compound, symmetry, functional, rubidium electric field gradient (V_zz) [×10²¹ V/m²], electric field gradient asymmetry η at the rubidium nucleus, unsigned quadrupole coupling constant (QCC) of Rb [MHz], Rb NQR frequency ν_NQR (highest line) [MHz]
monoclinic Rb2PaOs3O12, C2, r2SCAN, -1.10, 0.31, 3.54, 1.80